According to HSE06 hybrid DFT, a (110)-oriented surface of Al3AgY4 (space group P4/mmm) (film thickness 10.0 Å) has a DOS near EF (about ±0.2 eV) of 0.481 states/eV per atom. At the r²SCAN+SOC level, a (110)-oriented surface of InCu2Mg (space group Fm-3m) (film thickness 11.1 Å) shows a DOS near EF (about ±0.2 eV) of 0.285 states/eV per atom. At the GGA-PBEsol level, a thin (100)-oriented layer of In3Zn2 (thickness ≈ 11 Å, Ga substituted for the outermost In) (remark: doubtful) shows a DOS near EF (about ±0.2 eV) of 0.469 states/eV per atom. At the DFT-LDA level, a (10-11)-oriented surface of Ni2PtCo2 (space group R-3m) (film thickness 8.9 Å) shows a DOS near EF (about ±0.2 eV) of 1.422 states/eV per atom, a spin polarization near EF of -72.76 % and a maximum local spin moment of 1.932 μB. According to r2SCAN meta-GGA, a (010)-oriented surface of NiPdGeSi (space group Pmc2_1) (film thickness 5.9 Å) has a DOS near EF (about ±0.2 eV) of 0.489 states/eV per atom. According to rev-vdW-DF2, a (10-11)-oriented surface of Cu2Ni2Ru (space group R-3m) (film thickness 6.6 Å) has a DOS near EF (about ±0.2 eV) of 1.256 states/eV per atom. According to HSE06 hybrid DFT, a (110)-oriented surface of Zn4AuCa5 (space group P4/mmm) (film thickness 5.1 Å) has a DOS near EF (about ±0.2 eV) of 0.459 states/eV per atom. At the r²SCAN+D3(BJ) level, a (311)-oriented surface of alpha-polonium (film thickness 5.0 Å) shows a DOS near EF (about ±0.2 eV) of 0.655 states/eV per atom. According to GGA-PBEsol, the (11-20) surface of Ta4C2SbAs (space group P-6m2) (8.3 Å film) has a DOS near EF (about ±0.2 eV) of 0.606 states/eV per atom. At the BEEF-vdW level, VFeSb (space group P63/mmc) shows a DOS near EF (about ±0.2 eV) of 1.342 states/eV per atom and a spin polarization near EF of 19.95 %. According to HSE06 hybrid DFT, a (010)-oriented surface of Rh3MnSc2 (space group Cmmm) (film thickness 19.7 Å) has a DOS near EF (about ±0.2 eV) of 0.298 states/eV per atom, a spin polarization near EF of -6.60 % and a maximum local spin moment of 4.286 μB. At the SOGGA level, a thin (100)-oriented layer of SnTe5 (thickness ≈ 11 Å, S substituted for the outermost Te) shows a DOS near EF (about ±0.2 eV) of 0.422 states/eV per atom.